Simulation summary

r²SCAN gives Sr2RhZn in Amm2 a calculated bandgap of 0.00 eV.
HSE06 predicts that FeAu in P4/mmm has a calculated bandgap of 0.00 eV.